Computed values

Crystal & Space group & Case & Method & Result \\
\hline
SnGaSr(10-10) & P6$_3$/mmc & 0.5 Sr (out of 2 Sr) termination above Ga (out of GaSn), Sn (out of GaSn), 1.5 Sr (out of 2 Sr) and GaSn & r²SCAN & azimuthally averaged tensile surface stress 0.9 N/m \\
wurtzite BP & P63mc & Si on P's site, in the growth that favours it most & r2SCAN with HSE06 band edges & E$_f$(q = 0, E$_F$ = E$_{VBM}$) 1.43 eV; E$_f$(q = -1, E$_F$ = E$_{VBM}$) 1.50 eV \\